Q: What does DFT-r2SCAN give for intermetallic Ag3Au3Cu [Imm2, orthorhombic]?
A: The E_form is -0.03 eV/atom.

Q: What does DFT-HSE06 give for the (11-20) SnSi8C surface [R3m, rhombohedral] (3.8 Å thin film)?
A: The conduction band minimum below the vacuum level is 4.27 eV.

Q: What does TM give for GaKPo2 [I4/mcm, tetragonal]?
A: The effective mass of electrons is 0.26 m_0.

Q: What does DFT-PBEsol give for the (001) intermetallic TaAl surface [I4_1/amd, tetragonal] (10.7 Å thin film)?
A: The surface energy is 2.03 J/m^2.

Q: What does DFT-PBEsol give for a neutral V(Hf) center (next to 6 N) in HfCrCN [P3m1, trigonal] (48-atom supercell, referenced to the pure elements)?
A: The energy of formation is 4.75 eV.

Q: What does DFT-r2SCAN give for the (11-20) surface of RbNaTeBr6 [P312] (3.7 Å film) (remark: doubtful: it includes the strain energy of another functional's geometry)?
A: The surface energy is 0.26 J/m^2.

Task: estimate the PBEsol+DMFT result for the (101) intermetallic Hf4TiZn5 surface [P4/mmm, tetragonal] (9.5 Å thin film).
Answer: maximum long-time d-shell magnetic moment in the paramagnetic phase 0.689 μ_B, instantaneous d-shell moment (maximum over sites) 1.843 μ_B and quasiparticle mass enhancement 1.139

Q: What does DFT-r2SCAN give for the calcium zinc germanide CaZn4Ge3 [P4/mmm, tetragonal]?
A: The DOS within ~0.4 eV of E_F is 0.168 states/eV per atom.

Q: What does PET-OMat-S (machine-learned potential) give for Zr6CN3 [C2, monoclinic]?
A: The Voigt–Reuss–Hill shear modulus is 104.4 GPa, the polycrystalline Young's modulus (Hill) is 260.6 GPa, the highest Γ-point phonon frequency of the simulation cell is 570.0 1/cm, the mixing energy relative to Zr3N2 and Zr3C2 in the Immm structure is -23.10 meV atom⁻¹, the ν_H is 0.248 and the polycrystalline longitudinal sound velocity is 6.840 km s⁻¹.

Task: estimate the rVV10 result for a neutral Zr-on-Hf antisite (site 1 of 3) in Hf3Zr2SSe9 [P3m1] (45-atom cell, from the pure elements).
Answer: energy of formation -0.09 eV

Task: estimate the DFT-HSE06 result for the (001) surface of Sc3GeTe2 [Fddd] (18.0 Å film).
Answer: DOS within ~0.2 eV of E_F 0.355 states/eV per atom

Q: What does HISS give for the (110) surface of MgNbCo2 [Fm-3m] (6.3 Å film) (remark: doubtful: it includes the strain energy of another functional's geometry)?
A: The surface energy is 1.77 J/m^2.

Q: What does DFT-r2SCAN give for a N(S) center (site 2 of 8) in beryllium cadmium zinc sulfide BeCdZn2S4 [Cm, monoclinic] (12.5% N doping)?
A: The unit-cell edge length a is 24.86 Å, the cell length b is 3.658 Å, the c-axis length is 6.439 Å, the average of the 4 shortest interatomic distances from the doping site is 2.001 Å and the ΔV_atom/V_atom is -7.034 %.

Q: What does DFT-PBEsol give for a (001) film of YS (about 11 Å thick, with Lu for the outermost Y)?
A: The theoretical VBM–CBM gap is 0.00 eV.

Task: estimate the HSEsol result for the lanthanum iron zinc carbide La2FeZnC [P4/mmm, tetragonal].
Answer: DOS within ~0.4 eV of E_F 0.429 states/eV per atom, Voigt–Reuss–Hill shear modulus 50.00 GPa, polycrystalline Young's modulus (Hill) 128.3 GPa, C11 204.0 GPa, C12 29.05 GPa and C13 30.76 GPa

Task: estimate the DFT-r2SCAN result for Hg5Se2Te3 [Imm2, orthorhombic].
Answer: E_form -0.21 eV/atom

Q: What does MS1 give for a (001)-oriented surface of lanthanum gold sulfide LaAuS2 [Pmma, orthorhombic] (17.3 Å thin film)?
A: The ionization energy is 4.32 eV.

Q: What does DFT-HSE06 give for a (11-20)-oriented surface of scandium indium sulfide ScInS2 [P6_3/mmc, hexagonal] (3.7 Å thin film)?
A: The conduction band minimum below the vacuum level is 2.99 eV.

Task: estimate the DFT-r2SCAN result for intermetallic Ca2TiIr3 [P6_3/mmc, hexagonal].
Answer: DOS within ~0.4 eV of E_F 0.644 states/eV per atom

Q: What does DFT-PBEsol give for Rh substituting for Ni in LaNiO3 [R-3c] (25% Rh)?
A: The DOS within ~0.4 eV of E_F is 0.468 states/eV per atom, the spin polarization ratio near the Fermi energy is -7.64 %, the total spin magnetic moment of the cell is 1.134 μ_B and the largest atomic spin magnetic moment is 0.434 μ_B.

Task: estimate the DFT-PBEsol result for the (100) intermetallic Au3Cu7 surface [C2/m, monoclinic] (6.6 Å thin film).
Answer: work function 4.75 eV

Q: What does DFT (LDA) give for a two-dimensional crystal of cadmium chloride CdCl2 [R-3m, rhombohedral] (N = 3 layers)?
A: The cleavage energy is 0.22 J/m^2.

Q: What does r2SCAN+rVV10 give for a two-dimensional crystal of MgPSe3 [R-3, rhombohedral] (N = 3 layers)?
A: The effective mass of electrons is 0.42 m_0.

Task: estimate the SOGGA result for a two-dimensional crystal of ZrHfS2Se2.
Answer: conduction band minimum below the vacuum level 5.05 eV

Q: What does HSEsol give for an Ag(Ni) center (next to 6 Au, 2 In and 3 Ni) in intermetallic Ni2AuIn2 [P3m1, trigonal] (1 out of 12)?
A: The DOS within ~0.4 eV of E_F is 0.366 states/eV per atom.

Q: What does DD-RSH-CAM give for Al6As5Sb [Pmm2, orthorhombic]?
A: The theoretical widest gap in the density of states around E_F is 1.563 eV and the theoretical HOMO-LUMO energy gap ΔE_HL is 1.563 eV.

Q: What does DFT-r2SCAN give for a Pb(Ru) center in pyrochlore Ru2Lu2O7 (1 out of 8)?
A: The DOS within ~0.4 eV of E_F is 0.184 states/eV per atom, the spin polarization ratio near the Fermi energy is -97.24 %, the total spin magnetic moment of the cell is 14 μ_B and the largest atomic spin magnetic moment is 1.360 μ_B.

Task: estimate the BLYP result for intermetallic Pd2Zn3Al2 [C2/m, monoclinic] (remark: doubtful: it includes the strain energy of another functional's geometry).
Answer: E_form -0.38 eV/atom

Q: What does DFT-HSE06 give for Se substituting for B in α-MoB2 [P6/mmm] (6.25% Se)?
A: The DOS within ~0.4 eV of E_F is 0.198 states/eV per atom.

Task: estimate the DFT-HSE06 result for a Cd(Hg) center in mercury phosphide HgP2 [Pna2_1, orthorhombic] (6.25% Cd doping).
Answer: theoretical widest gap in the density of states around E_F 1.932 eV and theoretical HOMO-LUMO energy gap ΔE_HL 1.932 eV

Task: estimate the DFT-HSE06 result for a neutral V(O) center in Cd2Rb2OSe2 [C2/m, monoclinic] (28-atom simulation cell).
Answer: theoretical widest gap in the density of states around E_F 2.397 eV and theoretical HOMO-LUMO energy gap ΔE_HL 2.397 eV

Q: What does DFT (LDA) give for a Sc(Sb) center in rhombohedral Sb [R-3m, rhombohedral] (1.85% Sc doping) (remark: doubtful: the k-mesh, or the interpolation on it, may be too coarse)?
A: The DOS within ~0.4 eV of E_F is 0.194 states/eV per atom.